rSCAN predicts that NbGa in Cmcm (remark: doubtful: the average over energy may be far from the value at the Fermi level itself, and can even change the other way) has a density of states within about 0.2 eV of the Fermi level of 0.247 states/eV per atom.